DFT results

Calculations on RbAuF4 (space group I4/mcm, #140) with r²SCAN yield a slope of Eg versus pressure of -15.2 meV/GPa, a computed volume deformation potential of the band gap aV of 0.33 eV, a computed direct band gap deformation potential ∂Eg,dir/∂ln V of 0.20 eV and a bulk modulus of 21.5 GPa.
With r²SCAN, we obtain for Rb3ScF6 (space group Fm-3m, #225) a slope of Eg versus pressure of 136 meV/GPa, a computed volume deformation potential of the band gap aV of -4.97 eV, a computed direct band gap deformation potential ∂Eg,dir/∂ln V of -4.97 eV and a bulk modulus of 36.5 GPa.
With r²SCAN, we obtain for CaSc2SiN4 (space group Cmcm, #63) a slope of Eg versus pressure of -3.4 meV/GPa, a computed volume deformation potential of the band gap aV of 0.60 eV, a computed direct band gap deformation potential ∂Eg,dir/∂ln V of 0.73 eV and a bulk modulus of 174 GPa.
With r²SCAN+rVV10, we obtain for AgCdInSe3 (space group Cm) a slope of Eg versus pressure of 28.9 meV/GPa, a computed volume deformation potential of the band gap aV of -1.55 eV, a computed direct band gap deformation potential ∂Eg,dir/∂ln V of -1.42 eV and a bulk modulus of 53.5 GPa.
Calculations on Cs4Zn3F10 (space group Cmce, #64) with r²SCAN yield a slope of Eg versus pressure of 92.0 meV/GPa, a computed volume deformation potential of the band gap aV of -3.55 eV, a computed direct band gap deformation potential ∂Eg,dir/∂ln V of -3.63 eV and a bulk modulus of 38.6 GPa.
Calculations on C16H36Ag2N4O5 (space group C2, #5) with r²SCAN+rVV10 yield a slope of Eg versus pressure of 67.7 meV/GPa, a computed volume deformation potential of the band gap aV of -0.86 eV and a bulk modulus of 12.7 GPa.
With r²SCAN+rVV10, we obtain for Sc2TiTe4 (space group C2/m, #12) a slope of Eg versus pressure of -65.5 meV/GPa, a computed volume deformation potential of the band gap aV of 3.20 eV, a computed direct band gap deformation potential ∂Eg,dir/∂ln V of 1.90 eV, a d(log moment)/d(log volume) of 0.81 and a bulk modulus of 48.8 GPa.
With r²SCAN, we obtain for Mg3Nb6O11 (space group P-3m1, #164) a slope of Eg versus pressure of -8.1 meV/GPa, a computed volume deformation potential of the band gap aV of 1.60 eV, a computed direct band gap deformation potential ∂Eg,dir/∂ln V of 0.54 eV and a bulk modulus of 197 GPa.
With r²SCAN, we obtain for δ-Y2S3 (space group P21/m, #11) a slope of Eg versus pressure of -35.4 meV/GPa, a computed volume deformation potential of the band gap aV of 2.51 eV, a computed direct band gap deformation potential ∂Eg,dir/∂ln V of 2.51 eV and a bulk modulus of 70.8 GPa.
Calculations on RbAs (space group P212121, #19) with r²SCAN+rVV10 yield a slope of Eg versus pressure of 69.8 meV/GPa, a computed volume deformation potential of the band gap aV of -1.27 eV, a computed direct band gap deformation potential ∂Eg,dir/∂ln V of -1.27 eV and a bulk modulus of 18.2 GPa.
With r²SCAN+rVV10, we obtain for wurtzite MgTe a slope of Eg versus pressure of 128 meV/GPa, a computed volume deformation potential of the band gap aV of -4.94 eV, a computed direct band gap deformation potential ∂Eg,dir/∂ln V of -4.94 eV and a bulk modulus of 38.5 GPa.
Calculations on CoSn3(PO4)4 (space group Pm, #6) with r²SCAN+U yield a slope of Eg versus pressure of -40.9 meV/GPa, a computed volume deformation potential of the band gap aV of 1.42 eV, a computed direct band gap deformation potential ∂Eg,dir/∂ln V of 1.58 eV, a d(log moment)/d(log volume) of 0.00 and a bulk modulus of 34.7 GPa.
Calculations on CuO (space group P42/mmc) with r²SCAN yield a slope of Eg versus pressure of -3.4 meV/GPa, a computed volume deformation potential of the band gap aV of 0.54 eV, a computed direct band gap deformation potential ∂Eg,dir/∂ln V of 0.00 eV, a d(log moment)/d(log volume) of 0.09 and a bulk modulus of 159 GPa.
Calculations on As5Te7I (space group Cm) with r²SCAN+rVV10 yield a slope of Eg versus pressure of 48.3 meV/GPa, a computed volume deformation potential of the band gap aV of -0.95 eV, a computed direct band gap deformation potential ∂Eg,dir/∂ln V of 0.89 eV and a bulk modulus of 19.7 GPa.
With r²SCAN+U, we obtain for cryolite-type Na3VF6 a slope of Eg versus pressure of -5.0 meV/GPa, a computed volume deformation potential of the band gap aV of 0.26 eV, a computed direct band gap deformation potential ∂Eg,dir/∂ln V of 0.26 eV, a d(log moment)/d(log volume) of 0.01 and a bulk modulus of 52.4 GPa.
With r²SCAN, we obtain for SrCuAlSe3 (space group P21/m, #11) a slope of Eg versus pressure of 11.0 meV/GPa, a computed volume deformation potential of the band gap aV of -0.59 eV and a bulk modulus of 53.7 GPa.
Calculations on Na4NiTeO6 (space group P-1, #2) with r²SCAN+U yield a slope of Eg versus pressure of 38.6 meV/GPa, a computed volume deformation potential of the band gap aV of -3.26 eV, a computed direct band gap deformation potential ∂Eg,dir/∂ln V of -3.45 eV, a d(log moment)/d(log volume) of -0.01 and a bulk modulus of 84.5 GPa.
Calculations on CuMg2V2O8 (space group P21/c) with r²SCAN yield a slope of Eg versus pressure of -41.4 meV/GPa, a computed volume deformation potential of the band gap aV of 4.48 eV, a d(log moment)/d(log volume) of 0.07 and a bulk modulus of 108 GPa.
Calculations on Fe2(HPO3)3 (space group P63/m, #176) with r²SCAN+U yield a slope of Eg versus pressure of -2.6 meV/GPa, a computed volume deformation potential of the band gap aV of 0.06 eV, a computed direct band gap deformation potential ∂Eg,dir/∂ln V of -0.02 eV, a d(log moment)/d(log volume) of 0.01 and a bulk modulus of 22.4 GPa.
Calculations on Sr3CaNi2W2O12 (space group P1, #1) with r²SCAN+U yield a slope of Eg versus pressure of -11.7 meV/GPa, a computed volume deformation potential of the band gap aV of 1.80 eV, a d(log moment)/d(log volume) of -0.01 and a bulk modulus of 155 GPa.
Calculations on ThTe3 (space group P21/m) with r²SCAN+rVV10 yield a slope of Eg versus pressure of -194 meV/GPa, a computed volume deformation potential of the band gap aV of 4.96 eV, a computed direct band gap deformation potential ∂Eg,dir/∂ln V of 4.89 eV and a bulk modulus of 25.6 GPa.
Calculations on ZnO (space group Pbca, #61) with r²SCAN yield a slope of Eg versus pressure of 12.4 meV/GPa, a computed volume deformation potential of the band gap aV of -1.62 eV, a computed direct band gap deformation potential ∂Eg,dir/∂ln V of -1.62 eV and a bulk modulus of 131 GPa. Experiment gives ZnO (P63mc) a pressure slope of the gap of 23.5 meV/GPa and a bulk modulus of 139.4 GPa (adiabatic).
Calculations on CrNbMoO6 (space group C2/c) with r²SCAN+U yield a slope of Eg versus pressure of -5.1 meV/GPa, a computed volume deformation potential of the band gap aV of 1.14 eV, a computed direct band gap deformation potential ∂Eg,dir/∂ln V of 0.55 eV, a d(log moment)/d(log volume) of 0.23 and a bulk modulus of 222 GPa.
With r²SCAN+U+rVV10, we obtain for Sr2FeO3Br (space group P4/nmm) a slope of Eg versus pressure of -0.1 meV/GPa, a computed volume deformation potential of the band gap aV of 0.00 eV, a computed direct band gap deformation potential ∂Eg,dir/∂ln V of -0.09 eV, a d(log moment)/d(log volume) of 0.02 and a bulk modulus of 45.1 GPa.
With r²SCAN, we obtain for Ba3CaNb2O9 (space group P-3m1, #164) a slope of Eg versus pressure of 10.1 meV/GPa, a computed volume deformation potential of the band gap aV of -1.31 eV, a computed direct band gap deformation potential ∂Eg,dir/∂ln V of -2.15 eV and a bulk modulus of 130 GPa.
With r²SCAN, we obtain for double perovskite Ca2MgIrO6 a slope of Eg versus pressure of -9.3 meV/GPa, a computed volume deformation potential of the band gap aV of 1.37 eV, a computed direct band gap deformation potential ∂Eg,dir/∂ln V of 1.37 eV, a d(log moment)/d(log volume) of 0.17 and a bulk modulus of 148 GPa.
Calculations on BaPdSeO6 (space group P312, #149) with r²SCAN yield a slope of Eg versus pressure of 27.0 meV/GPa, a computed volume deformation potential of the band gap aV of -2.83 eV, a computed direct band gap deformation potential ∂Eg,dir/∂ln V of -2.84 eV and a bulk modulus of 105 GPa.
Calculations on LaO2 (space group P-1, #2) with r²SCAN yield a slope of Eg versus pressure of -31.6 meV/GPa, a computed volume deformation potential of the band gap aV of 3.17 eV, a computed direct band gap deformation potential ∂Eg,dir/∂ln V of 3.03 eV, a d(log moment)/d(log volume) of 0.01 and a bulk modulus of 100 GPa.
Calculations on thiospinel CoRh2S4 (space group Fd-3m, #227) with r²SCAN yield a slope of Eg versus pressure of -28.3 meV/GPa, a computed volume deformation potential of the band gap aV of 2.99 eV, a computed direct band gap deformation potential ∂Eg,dir/∂ln V of 3.18 eV, a d(log moment)/d(log volume) of 1.02 and a bulk modulus of 106 GPa.
With r²SCAN+U, we obtain for Ba2LaWO6 (space group P21/c) a slope of Eg versus pressure of -7.5 meV/GPa, a computed volume deformation potential of the band gap aV of 0.97 eV, a d(log moment)/d(log volume) of 0.41 and a bulk modulus of 128 GPa.
Calculations on C13H15N3O2S (space group P-1, #2) with r²SCAN+rVV10 yield a slope of Eg versus pressure of -66.1 meV/GPa, a computed volume deformation potential of the band gap aV of 0.93 eV, a computed direct band gap deformation potential ∂Eg,dir/∂ln V of 0.76 eV and a bulk modulus of 14.1 GPa.
Calculations on CaCu2F12 (space group P-4m2, #115) with r²SCAN+rVV10 yield a slope of Eg versus pressure of -94.4 meV/GPa, a computed volume deformation potential of the band gap aV of 2.37 eV, a computed direct band gap deformation potential ∂Eg,dir/∂ln V of 2.37 eV and a bulk modulus of 25.1 GPa.